Calculated properties

A two-dimensional (2D) nanosheet of GaAsP2 (+1.5% uniaxial strain along the shortest lattice vector, other dimensions fixed) was studied in GGA-PBEsol (remark: doubtful), where its conduction band minimum below the vacuum level equals 5.24 eV.